Calculated properties

Crystal  System  Functional  Remark  Result
the aqueous cleavage of the Si-O bond of Si(OSiH3)F2-OSiH3 (a cluster model of SiO2) by HF with HCl  3 further explicit waters, etchant at 1 mol/L, its parts already together, associative path  r2SCAN-D4/SMD//B3LYP-D4  this method missed its lab check  Δ‡G at 25 °C (greatest increase from the reactants or any preceding local minimum) 47.9 kJ/mol; log10(k_Eyring/s⁻¹) per bond at 25 °C with 1 mol/L pre-associated etchant 4.4
reaction of the HF₂⁻ anion with GeHF₂–SiH₃ (model compound for SiGe) that cleaves the Ge–Si linkage in water  3 further explicit waters, etchant at 1 mol/L, an alternative to the lowest path found, associative path  LC-ωPBE-D3(BJ)/SMD//B3LYP-D4  this method missed its lab check; rough, as a constrained structure stands in for a saddle; ωB97M-V's barriers for Ge and SiGe are far above those from measured etch rates  Δ‡G at 25 °C (greatest increase from the reactants or any preceding local minimum) 165.9 kJ/mol
reaction of the HF₂⁻ anion with SiF₃–OSi(OSiH₃)₃ (model compound for SiO₂) that cleaves the Si–O linkage in water  3 further explicit waters, etchant at 1 mol/L, an alternative to the lowest path found, associative path  LC-ωPBE-D3(BJ)/SMD//B3LYP-D4  this method missed its lab check; rough, as a constrained structure stands in for a saddle  Δ‡G at 25 °C (greatest increase from the reactants or any preceding local minimum) 40.1 kJ/mol
the aqueous cleavage of the Si-O bond of Si(OSiH3)2(CH3)-OSiH3 (a cluster model of a low-k organosilicate) by F⁻ with NH4⁺  3 further explicit waters, etchant at 1 mol/L, its parts already together, associative path  r2SCAN-D4/SMD//B3LYP-D4  this method missed its lab check  Δ‡G at 25 °C (greatest increase from the reactants or any preceding local minimum) 72.9 kJ/mol; log10(k_Eyring/s⁻¹) per bond at 25 °C with 1 mol/L pre-associated etchant 0.0
the aqueous oxidation of the Si-Si bond of SiH2-SiH2 in the ring SiH2(SiH2)3 (a cluster model of amorphous silicon) by HO2⁻  3 further explicit waters, etchant at 1 mol/L, an alternative to the lowest path found, multistep oxidation  r2SCAN-D4/SMD//B3LYP-D4  this method missed its lab check  Δ‡G at 25 °C (greatest increase from the reactants or any preceding local minimum) 23.1 kJ/mol
oxidative reaction between the ClO⁻ ion and the Si–H bond of Si(SiH₃)₃–H (a molecular model of silicon) in aqueous medium  3 further explicit waters, etchant at 1 mol/L, an alternative to the lowest path found, one-step oxidation  PBE0-D3(BJ)/SMD//B3LYP-D4  this method missed its lab check  Δ‡G at 25 °C (greatest increase from the reactants or any preceding local minimum) 82.8 kJ/mol
P-O acid hydrolysis of PH(O)(OCH₂CH₃)-OCH₂CH₃ by H₃O⁺(aq)  3 further explicit waters, etchant at 1 mol/L, an alternative to the lowest path found, direct path with no adduct  r2SCAN-D4/SMD//B3LYP-D4  this method missed its lab check; a structure keeps a stray imaginary mode; probably too high, as the hydronium must stay beside the bond  Δ‡G at 25 °C (greatest increase from the reactants or any preceding local minimum) 120.3 kJ/mol
Si–C bond cleavage by aqueous F⁻ in the low-k organosilicate cluster model SiF₃-CH₃  3 further explicit waters, etchant at 1 mol/L, associative path  ωB97M-V/SMD//B3LYP-D4  this method missed its lab check  Gibbs energy of activation at 25 °C taken as the largest increase from the reactants or any preceding minimum on or off the reaction path 126.2 kJ/mol; lg(k/s⁻¹) per bond from Eyring theory at 25 °C and c(etchant) = 1 mol/L -9.3; common logarithm of the per-bond second-order rate constant k2 in L mol⁻¹ s⁻¹ (Eyring theory, 25 °C, infinite dilution) -8.7